formula & space group & system & theory & remark & result \\
\hline
rhombohedral Mg$_{5}$O$_{6}$Zn & R32, rhombohedral & biaxially strained by +0.5% in the (0001) plane & M06-SX & - & computed band gap 4.71 eV \\
tetragonal Li$_{2}$O$_{4}$PTl & I-42m, tetragonal & - & AFQMC & - & cohesive energy 4.687 eV/atom \\
cubic Ni$_{2}$SbZn & Fm-3m, cubic & - & DFT-LDA & - & elastic constant C44 50.93 GPa; Poisson's ratio (Hill average) 0.409; longitudinal speed of sound in a polycrystal 4.720 km/s; transverse speed of sound in a polycrystal 1.847 km/s; elastic Debye temperature 264.2 K \\
tetragonal BaCaSb & P4/nmm, tetragonal & - & DFT (PBEsol) & doubtful: the average over energy may be far from the value at the Fermi level itself, and can even change the other way & density of states within about 0.2 eV of the Fermi level 1.603 states/eV per atom \\
rhombohedral AuCo$_{2}$La & R3m, rhombohedral & - & r2SCAN meta-GGA & without LO-TO splitting & top optical phonon 261 cm-1 \\
hexagonal SeV & P6$_{3}$/mmc, hexagonal & ε_[0001] = -2%, uniaxial & r2SCAN+SOC & not the ground state & net moment 1.48 μB/atom \\
orthorhombic Al$_{3}$Fe$_{6}$Si$_{2}$V & Cmmm, orthorhombic & - & HSE06 hybrid DFT & - & computed band gap 0.00 eV \\
orthorhombic MoNb$_{3}$Ru$_{2}$ & Cmmm, orthorhombic & - & r2SCAN meta-GGA & - & longest distance from Nb to its first shell of neighbours 3.183 Å \\